{"formula": "gas-phase reaction ZnCl2 + H2O2 → Zn(OOH)Cl + HCl", "xc": "collision-limit rate theory on CCSD(T)//ωB97X-D3(BJ)", "remark": "the same calculation in ωB97M-V missed its lab check on rates; no saddle was found, and the real rate may be far lower", "upper limit to log₁₀ k at 100 °C (high-pressure limit, k in cm³ molecule⁻¹ s⁻¹)": -20.8, "upper limit to log₁₀ k at 200 °C (high-pressure limit, k in cm³ molecule⁻¹ s⁻¹)": -18.2, "upper limit to log₁₀ k at 300 °C (high-pressure limit, k in cm³ molecule⁻¹ s⁻¹)": -16.4, "upper limit to log₁₀ k at 400 °C (high-pressure limit, k in cm³ molecule⁻¹ s⁻¹)": -15.2}
{"formula": "gas-phase exchange reaction of (TMEDA)CoCl2 with AlH3 yielding (TMEDA)CoHCl and AlH2Cl", "case": "tmeda: tetramethylethylenediamine", "xc": "collision-limit rate theory on PBE0-D3(BJ)//ωB97X-D3(BJ)", "remark": "not checked against measurements; no saddle was found, and the real rate may be far lower; the pair may be trapped as a complex", "upper limit to log₁₀ k at 100 °C (high-pressure limit, k in cm³ molecule⁻¹ s⁻¹)": -10.9, "upper limit to log₁₀ k at 200 °C (high-pressure limit, k in cm³ molecule⁻¹ s⁻¹)": -10.3, "upper limit to log₁₀ k at 300 °C (high-pressure limit, k in cm³ molecule⁻¹ s⁻¹)": -9.9, "upper limit to log₁₀ k at 400 °C (high-pressure limit, k in cm³ molecule⁻¹ s⁻¹)": -9.7}
{"formula": "gas-phase reaction Si(CH3)3(N(CH3)2) + Si(O)(OSiH3)2 → Si(CH3)3(OSi(OSiH3)2(N(CH3)2))", "case": "second reactant: a molecular model of a silanone, which is an Si=O; surface modeled: silica", "xc": "collision theory for hard spheres 5 Å across", "remark": "not checked against measurements; no saddle was found, and the real rate may be far lower", "upper limit to log₁₀ k at 100 °C (high-pressure limit, k in cm³ molecule⁻¹ s⁻¹)": -9.6, "upper limit to log₁₀ k at 200 °C (high-pressure limit, k in cm³ molecule⁻¹ s⁻¹)": -9.5, "upper limit to log₁₀ k at 300 °C (high-pressure limit, k in cm³ molecule⁻¹ s⁻¹)": -9.5, "upper limit to log₁₀ k at 400 °C (high-pressure limit, k in cm³ molecule⁻¹ s⁻¹)": -9.4}
{"formula": "homogeneous gas reaction VCl4 + SiH2 → V(SiH2Cl)Cl3 (bond insertion)", "xc": "collision theory for hard spheres 5 Å across", "remark": "not checked against measurements; no saddle was found, and the real rate may be far lower; one step's saddle wasn't found in DFT; may be far slower at low pressure", "upper limit to log₁₀ k at 100 °C (high-pressure limit, k in cm³ molecule⁻¹ s⁻¹)": -9.4, "upper limit to log₁₀ k at 200 °C (high-pressure limit, k in cm³ molecule⁻¹ s⁻¹)": -9.3, "upper limit to log₁₀ k at 300 °C (high-pressure limit, k in cm³ molecule⁻¹ s⁻¹)": -9.3, "upper limit to log₁₀ k at 400 °C (high-pressure limit, k in cm³ molecule⁻¹ s⁻¹)": -9.2}